DFT results

At the transition-state theory on optB88-vdW//r2SCAN+rVV10 level, the reaction C5HF6O2* + H2 → Hhfac + H* at a full inhibitor layer of hexafluoroacetylacetone (enol) (bound by Hhfac → C5HO2F6* + ½ H2; 2.6 per nm²) on bare Mo(110) (1.54 nm² cell, gas at 10 Pa) (remark: r2SCAN+rVV10 missed its lab check on layers' densities and losses; the loss may only thin the layer) shows a log10 of the net rate per site in s⁻¹ at 150 °C, for this reaction in the absence of competing ones of -27.3, a log10 of the net rate per site in s⁻¹ at 250 °C, for this reaction in the absence of competing ones of -18.4, a log10 of the net rate per site in s⁻¹ at 350 °C, for this reaction in the absence of competing ones of -13.7 and a log10 of the net rate per site in s⁻¹ at 450 °C, for this reaction in the absence of competing ones of -10.4.
According to transition-state theory on ωB97M-V//r2SCAN+rVV10, the reaction C3H9Si* + H2 → C3H10Si + H* at a full inhibitor layer of (dimethylamino)trimethylsilane (bound by SiMe3(NMe2) + H* → SiC3H9* + C2H7N; 0.7 per nm²) on methylated amorphous SiO2 (a model of SiOCH), with 2.8 Si-CH3 and 1.4 OH per nm² (1.45 nm² cell, gas at 10 Pa) (remark: r2SCAN+rVV10 missed its lab check on layers' densities and losses; one patch of a glass that a learned potential made; the slab may have a lower form) has a log10 of the net rate per site in s⁻¹ at 150 °C, for this reaction in the absence of competing ones of -29.8, a log10 of the net rate per site in s⁻¹ at 250 °C, for this reaction in the absence of competing ones of -23.6, a log10 of the net rate per site in s⁻¹ at 350 °C, for this reaction in the absence of competing ones of -19.4 and a log10 of the net rate per site in s⁻¹ at 450 °C, for this reaction in the absence of competing ones of -16.3.
According to transition-state theory on HSE06-D3(BJ)//r2SCAN+rVV10, the reaction N-H* + Hf(NMe2)4 → N-Hf(NMe2)3* + HNMe2 (Hf(NMe2)4 = tetrakis(dimethylamido)hafnium) at a full inhibitor layer of benzotriazole (bound by benzotriazole + NH2* → C6H4N3* + NH3; 3.4 per nm²) on amorphous Si3N4 film surface with NH2 and NH site densities of 4.3 and 4.3 nm⁻², respectively (supercell area 1.16 nm², p_gas = 10 Pa) (remark: not checked against measurements; from a constrained structure, not a true saddle; its edge-sharing tetrahedra may be unusually reactive; one patch of a glass that a learned potential made; the final products' energy is unknown; the slab has a lower form; with estimated vibrations) has a log10 of the net rate per site in s⁻¹ at 150 °C, for this reaction in the absence of competing ones of -50.2, a log10 of the net rate per site in s⁻¹ at 250 °C, for this reaction in the absence of competing ones of -41.9 and a log10 of the net rate per site in s⁻¹ at 350 °C, for this reaction in the absence of competing ones of -36.2.
According to transition-state theory on r2SCAN+rVV10, the reaction PhPO3H2 → C6H6O3P* + H* (by O-H scission; PhPO3H2 = phenylphosphonic acid) on clean ruthenium (0001) surface (supercell area 1.01 nm², p_gas = 10 Pa) (remark: this method missed its lab check on sticking probabilities) has a log10 of the net rate per site in s⁻¹ at 150 °C, for this reaction in the absence of competing ones of 4.3, a log10 of the net rate per site in s⁻¹ at 250 °C, for this reaction in the absence of competing ones of 4.3, a log10 of the net rate per site in s⁻¹ at 350 °C, for this reaction in the absence of competing ones of 4.2 and a log10 of the net rate per site in s⁻¹ at 450 °C, for this reaction in the absence of competing ones of 4.2.
According to transition-state theory on optB88-vdW//r2SCAN+rVV10, the reaction [C4H9S]* + HfCl4 → Cl* + [C4H9S]HfCl3 at a full inhibitor layer of butanethiol (bound by BuSH + OH* → C4H9S* + H2O; 4.1 per nm²), less one molecule per cell, on amorphous MoO3 with 4.1 OH/nm² (model of the native oxide on Mo) (supercell area 1.46 nm², p_gas = 10 Pa) (remark: not checked against measurements; no saddle was found; one patch of a glass that a learned potential made; the products lie above the transition state; with estimated vibrations) has a log10 of the net rate per site in s⁻¹ at 150 °C, for this reaction in the absence of competing ones of -6.3, a log10 of the net rate per site in s⁻¹ at 250 °C, for this reaction in the absence of competing ones of -2.0 and a log10 of the net rate per site in s⁻¹ at 350 °C, for this reaction in the absence of competing ones of -0.6.
According to transition-state theory on r2SCAN+rVV10, the reaction HfCp(NMe2)3 → Hf(C5H5)(NMe2)2* + NMe2* (HfCp(NMe2)3 = (cyclopentadienyl)tris(dimethylamido)hafnium) at a full inhibitor layer of 1,3-dimethylimidazol-2-ylidene (bound by IMe → C5H7N2* + ½ H2; 3.4 per nm²) on clean copper (111) surface (supercell area 1.48 nm², p_gas = 10 Pa) (remark: not checked against measurements; a surface atom is drawn up, over an unknown barrier; from a constrained structure, not a true saddle; the final products' energy is unknown; with estimated vibrations) has a log10 of the net rate per site in s⁻¹ at 150 °C, for this reaction in the absence of competing ones of -41.0, a log10 of the net rate per site in s⁻¹ at 250 °C, for this reaction in the absence of competing ones of -34.2 and a log10 of the net rate per site in s⁻¹ at 350 °C, for this reaction in the absence of competing ones of -29.6.
According to transition-state theory on rev-vdW-DF2//r2SCAN+rVV10, the reaction AlMe3 → AlMe2* + Me* (AlMe3 = trimethylaluminium) at a full inhibitor layer of acetic acid (bound by AcOH → C2H3O2* + ½ H2; 7.4 per nm²), less one molecule per cell, on clean tungsten (110) surface (supercell area 1.48 nm², p_gas = 10 Pa) (remark: not checked against measurements; from a constrained structure, not a true saddle; the inhibitors move aside, over an unknown barrier; the product can fall back, so it assumes a further step that takes 1 s; the true top may be higher; with estimated vibrations) has a log10 of the net rate per site in s⁻¹ at 150 °C, for this reaction in the absence of competing ones of -28.2, a log10 of the net rate per site in s⁻¹ at 250 °C, for this reaction in the absence of competing ones of -25.7 and a log10 of the net rate per site in s⁻¹ at 350 °C, for this reaction in the absence of competing ones of -24.0.
At the transition-state theory on HSE06-D3(BJ)//r2SCAN+rVV10 level, the reaction Ru(C6H6)(chd) → Ru(C6H6)* + chd (with further changes of bonds; Ru(C6H6)(chd) = (benzene)(1,3-cyclohexadiene)ruthenium) on a-Al2O3 slab with 7.2 surface OH per nm² (supercell area 1.11 nm², p_gas = 10 Pa) (remark: r2SCAN+rVV10 missed its lab check on sticking probabilities; a lower path may exist; crowded by its periodic images; includes a surface proton's move; one patch of a glass that a learned potential made; other bonds change too; the slab has a lower form; with estimated vibrations) shows a log10 of the net rate per site in s⁻¹ at 150 °C, for this reaction in the absence of competing ones of -18.4, a log10 of the net rate per site in s⁻¹ at 250 °C, for this reaction in the absence of competing ones of -15.3, a log10 of the net rate per site in s⁻¹ at 350 °C, for this reaction in the absence of competing ones of -13.3 and a log10 of the net rate per site in s⁻¹ at 450 °C, for this reaction in the absence of competing ones of -11.7.
At the transition-state theory on optB88-vdW//r2SCAN+rVV10 level, the reaction toluidine → toluidine* (which only swaps a proton with the surface; toluidine = p-toluidine) on a-HfO2 slab with 6.7 surface OH per nm² (supercell area 1.19 nm², p_gas = 10 Pa) (remark: r2SCAN+rVV10 missed its lab check on sticking probabilities; one patch of a glass that a learned potential made; other bonds change too; the product can fall back, so it assumes a further step that takes 1 s; the step only swaps a proton, and leaves the molecule whole) shows a log10 of the net rate per site in s⁻¹ at 150 °C, for this reaction in the absence of competing ones of -0.9, a log10 of the net rate per site in s⁻¹ at 250 °C, for this reaction in the absence of competing ones of -0.6, a log10 of the net rate per site in s⁻¹ at 350 °C, for this reaction in the absence of competing ones of -2.7 and a log10 of the net rate per site in s⁻¹ at 450 °C, for this reaction in the absence of competing ones of -4.4.
At the transition-state theory on optB88-vdW//r2SCAN+rVV10 level, the reaction O-H* + MoO2Cl2 → O-MoO2Cl* + HCl at a full inhibitor layer of trimethoxy(propyl)silane (bound by Si(nPr)(OMe)3 + H* → SiC5H13O2* + CH4O; 1.8 per nm²) on TiN(111) surface with a full O monolayer at bulk-continuation N sites, one in three O present as O-H (supercell area 1.62 nm², p_gas = 10 Pa) (remark: not checked against measurements; from a constrained structure, not a true saddle; other bonds change too; the adsorbed precursor is ionized, so this holds only at about one per cell; the products lie above the transition state; with estimated vibrations) shows a log10 of the net rate per site in s⁻¹ at 250 °C, for this reaction in the absence of competing ones of 2.2, a log10 of the net rate per site in s⁻¹ at 400 °C, for this reaction in the absence of competing ones of 1.6 and a log10 of the net rate per site in s⁻¹ at 550 °C, for this reaction in the absence of competing ones of 1.2.
At the transition-state theory on optB88-vdW//r2SCAN+rVV10 level, the reaction O-H* + Ru(tmm)(CO)3 → O-Ru(CO)3(tmm·H)* (Ru(tmm)(CO)3 = tricarbonyl(trimethylenemethane)ruthenium) at a full inhibitor layer of aniline (bound by aniline + OH* → C6H6N* + H2O; 3.9 per nm²), less one molecule per cell, on a-Ta2O5 slab with 4.7 surface OH per nm² (supercell area 1.27 nm², p_gas = 10 Pa) (remark: not checked against measurements; one patch of a glass that a learned potential made; the product can fall back, so it assumes a further step that takes 1 s; the slab has a lower form; with estimated vibrations) shows a log10 of the net rate per site in s⁻¹ at 150 °C, for this reaction in the absence of competing ones of -6.7, a log10 of the net rate per site in s⁻¹ at 250 °C, for this reaction in the absence of competing ones of -8.0 and a log10 of the net rate per site in s⁻¹ at 350 °C, for this reaction in the absence of competing ones of -9.0.
According to transition-state theory on rev-vdW-DF2//r2SCAN+rVV10, the reaction Si-H* + MoOF4 → Si-(MoOF4·H)* on Si(100)-(2×1), with one H on each dimer atom (1.18 nm² cell, gas at 10 Pa) (remark: this method missed its lab check on sticking probabilities; an electron probably moves on adsorption; the product can fall back, so it assumes a further step that takes 1 s; with estimated vibrations) has a log10 of the net rate per site in s⁻¹ at 150 °C, for this reaction in the absence of competing ones of -13.5, a log10 of the net rate per site in s⁻¹ at 250 °C, for this reaction in the absence of competing ones of -13.3, a log10 of the net rate per site in s⁻¹ at 350 °C, for this reaction in the absence of competing ones of -13.2 and a log10 of the net rate per site in s⁻¹ at 450 °C, for this reaction in the absence of competing ones of -13.1.
According to transition-state theory on rev-vdW-DF2//r2SCAN+rVV10, the reaction [C2H5O]* + HfCl4 → Cl* + [C2H5O]HfCl3 at a full inhibitor layer of ethanol (bound by EtOH + OH* → C2H5O* + H2O; 4.1 per nm²) on amorphous TiO2 with 4.1 OH per nm² (1.46 nm² cell, gas at 10 Pa) (remark: not checked against measurements; a higher saddle may lie on the way; no saddle was found; one patch of a glass that a learned potential made; the adsorbed product is only the whole precursor, with a bridging ligand; the products lie above the transition state; with estimated vibrations) has a log10 of the net rate per site in s⁻¹ at 150 °C, for this reaction in the absence of competing ones of 3.8, a log10 of the net rate per site in s⁻¹ at 250 °C, for this reaction in the absence of competing ones of 4.1 and a log10 of the net rate per site in s⁻¹ at 350 °C, for this reaction in the absence of competing ones of 4.1.
At the transition-state theory on HSE06-D3(BJ)//r2SCAN+rVV10 level, the reaction [C4H9S]* + HfCl4 → Cl* + [C4H9S]HfCl3 at a full inhibitor layer of butanethiol (bound by BuSH + OH* → C4H9S* + H2O; 5.7 per nm²) on OH-covered wurtzite CoO(0001) (5.7 bridging OH/nm²) as a model for the native oxide on Co (supercell area 1.40 nm², p_gas = 10 Pa) (remark: not checked against measurements; from a constrained structure, not a true saddle; the final products' energy is unknown; with estimated vibrations) shows a log10 of the net rate per site in s⁻¹ at 150 °C, for this reaction in the absence of competing ones of -30.0, a log10 of the net rate per site in s⁻¹ at 250 °C, for this reaction in the absence of competing ones of -24.5 and a log10 of the net rate per site in s⁻¹ at 350 °C, for this reaction in the absence of competing ones of -20.7.